Simulation summary

With r2SCAN, we obtain for A15 V3Rh a mean phonon frequency (V) of 233 cm-1 and a mean phonon frequency (Rh) of 176 cm-1. Calculations on Sr2VO3(PO4) (Cm) with r2SCAN yield a mean phonon frequency (Sr) of 135 cm-1, a mean phonon frequency (V) of 424 cm-1, a mean phonon frequency (P) of 627 cm-1 and a mean phonon frequency (O) of 453 cm-1. Calculations on Rb2Hf3OF12 (R-3m) with r2SCAN yield a mean phonon frequency (Rb) of 85 cm-1, a mean phonon frequency (Hf) of 173 cm-1, a mean phonon frequency (O) of 523 cm-1 and a mean phonon frequency (F) of 314 cm-1. With r2SCAN, we obtain for CaMnGe (P4/nmm) a mean phonon frequency (Ca) of 168 cm-1, a mean phonon frequency (Mn) of 169 cm-1 and a mean phonon frequency (Ge) of 150 cm-1. With r2SCAN+U, we obtain for Ba4FeTi2O10 (Cmce) a mean phonon frequency (Ba) of 101 cm-1, a mean phonon frequency (Fe) of 339 cm-1, a mean phonon frequency (Ti) of 330 cm-1 and a mean phonon frequency (O) of 386 cm-1. With r2SCAN+rVV10, we obtain for MgGaAlTeSe3 (P1) a mean phonon frequency (Mg) of 238 cm-1, a mean phonon frequency (Ga) of 173 cm-1, a mean phonon frequency (Al) of 307 cm-1, a mean phonon frequency (Te) of 108 cm-1 and a mean phonon frequency (Se) of 143 cm-1. Calculations on NaMn(SCN)3·3H2O (P-3) with r2SCAN+rVV10 yield a mean phonon frequency (Na) of 191 cm-1, a mean phonon frequency (Mn) of 158 cm-1, a mean phonon frequency (C) of 750 cm-1, a mean phonon frequency (O) of 353 cm-1, a mean phonon frequency (N) of 545 cm-1 and a mean phonon frequency (H) of 1633 cm-1. With r2SCAN, we obtain for Cu2BeSiS4 (I-42m) a mean phonon frequency (Cu) of 127 cm-1, a mean phonon frequency (Be) of 443 cm-1, a mean phonon frequency (Si) of 375 cm-1 and a mean phonon frequency (S) of 292 cm-1. Calculations on Ti3W(PO4)6 (R3) with r2SCAN yield a mean phonon frequency (Ti) of 328 cm-1, a mean phonon frequency (W) of 211 cm-1, a mean phonon frequency (P) of 642 cm-1 and a mean phonon frequency (O) of 511 cm-1. With r2SCAN+rVV10, we obtain for thorium nitride bromide (P4/nmm) a mean phonon frequency (Th) of 124 cm-1, a mean phonon frequency (N) of 479 cm-1 and a mean phonon frequency (Br) of 107 cm-1. Calculations on alpha-SrGe(PO4)2 with r2SCAN yield a mean phonon frequency (Sr) of 121 cm-1, a mean phonon frequency (Ge) of 288 cm-1, a mean phonon frequency (P) of 656 cm-1 and a mean phonon frequency (O) of 534 cm-1. With r2SCAN+rVV10, we obtain for Sr4P2Te (Fd-3m) a mean phonon frequency (Sr) of 110 cm-1, a mean phonon frequency (P) of 211 cm-1 and a mean phonon frequency (Te) of 79 cm-1. Calculations on CuInTeS (Cc) with r2SCAN+rVV10 yield a mean phonon frequency (Cu) of 117 cm-1, a mean phonon frequency (In) of 119 cm-1, a mean phonon frequency (Te) of 117 cm-1 and a mean phonon frequency (S) of 259 cm-1. With r2SCAN, we obtain for BaZn2(AsO4)2 (R-3) a mean phonon frequency (Ba) of 76 cm-1, a mean phonon frequency (Zn) of 175 cm-1, a mean phonon frequency (As) of 329 cm-1 and a mean phonon frequency (O) of 448 cm-1. With r2SCAN, we obtain for Rb2BiMoO4(PO4) (Ibca) a mean phonon frequency (Rb) of 77 cm-1, a mean phonon frequency (Bi) of 98 cm-1, a mean phonon frequency (Mo) of 284 cm-1, a mean phonon frequency (P) of 627 cm-1 and a mean phonon frequency (O) of 437 cm-1. Calculations on TaMnCoGa (F-43m) with r2SCAN yield a mean phonon frequency of 210 cm-1, a Debye temperature of the mean phonon frequency of 404 K, a widest phonon gap of 0 cm-1, a zero point energy of 39.1 meV/atom and an isochoric specific heat at 298 K of 0.250 J/(g K). Calculations on scandium monogermanide (Cmcm) with r2SCAN yield a mean phonon frequency (Sc) of 209 cm-1 and a mean phonon frequency (Ge) of 163 cm-1. With r2SCAN+rVV10, we obtain for stannite-type Cu2HgSnTe4 a mean phonon frequency of 111 cm-1, a Debye temperature of the mean phonon frequency of 214 K, a widest phonon gap of 0 cm-1, a zero point energy of 20.7 meV/atom and an isochoric specific heat at 298 K of 0.203 J/(g K). With r2SCAN+rVV10, we obtain for Cs2S2 (Immm) a mean phonon frequency (Cs) of 58 cm-1 and a mean phonon frequency (S) of 182 cm-1. Calculations on Ga4SbAs3 (P-43m) with r2SCAN+rVV10 yield a mean phonon frequency (Ga) of 173 cm-1, a mean phonon frequency (Sb) of 143 cm-1 and a mean phonon frequency (As) of 181 cm-1. With r2SCAN, we obtain for NaMg3Al6Si6O18(BO3)3(OH)4 (R3m) a mean phonon frequency (O) of 537 cm-1. Calculations on Ag3CuF8 (R-3m) with r2SCAN yield a mean phonon frequency of 230 cm-1, a Debye temperature of the mean phonon frequency of 441 K, a widest phonon gap of 24 cm-1, a zero point energy of 42.8 meV/atom and an isochoric specific heat at 298 K of 0.492 J/(g K). With r2SCAN, we obtain for potassium aluminum tetrafluoride (P21/m) a mean phonon frequency (K) of 143 cm-1, a mean phonon frequency (Al) of 454 cm-1 and a mean phonon frequency (F) of 323 cm-1. Calculations on PdNb2O6 (C2/c) with r2SCAN yield a mean phonon frequency (Pd) of 187 cm-1, a mean phonon frequency (Nb) of 243 cm-1 and a mean phonon frequency (O) of 438 cm-1. Calculations on MgVF4 (Cmmm) with r2SCAN+U yield a mean phonon frequency (Mg) of 342 cm-1, a mean phonon frequency (V) of 266 cm-1 and a mean phonon frequency (F) of 307 cm-1. Calculations on BaAgTeF (P4/nmm) with r2SCAN+rVV10 yield a mean phonon frequency (Ag) of 65 cm-1, a mean phonon frequency (Ba) of 96 cm-1, a mean phonon frequency (Te) of 101 cm-1 and a mean phonon frequency (F) of 217 cm-1. Calculations on barium tungstate-II with r2SCAN yield a mean phonon frequency (Ba) of 99 cm-1, a mean phonon frequency (W) of 195 cm-1 and a mean phonon frequency (O) of 450 cm-1. With r2SCAN, we obtain for ZnBeS2 (Cm) a mean phonon frequency (Zn) of 158 cm-1, a mean phonon frequency (Be) of 475 cm-1 and a mean phonon frequency (S) of 288 cm-1. With r2SCAN, we obtain for ZnAl2Se2S2 (C2) a mean phonon frequency (Zn) of 143 cm-1, a mean phonon frequency (Al) of 324 cm-1, a mean phonon frequency (Se) of 155 cm-1 and a mean phonon frequency (S) of 259 cm-1. With r2SCAN, we obtain for Sr2AgSbO6 (P21/c) a mean phonon frequency (Ag) of 202 cm-1, a mean phonon frequency (Sr) of 138 cm-1, a mean phonon frequency (Sb) of 229 cm-1 and a mean phonon frequency (O) of 412 cm-1. With r2SCAN, we obtain for half-Heusler TiPtSn a mean phonon frequency (Ti) of 230 cm-1, a mean phonon frequency (Pt) of 124 cm-1 and a mean phonon frequency (Sn) of 154 cm-1. Calculations on GaAl3O6 (P-1) with r2SCAN yield a mean phonon frequency (Ga) of 265 cm-1, a mean phonon frequency (Al) of 437 cm-1 and a mean phonon frequency (O) of 526 cm-1.